* Pd5In (No. 123), lattice fixed to that of Au5In: DFT (LDA) near-Fermi-level density of states (DOS, window half-width ≈ 0.2 eV) 1.180 states/eV per atom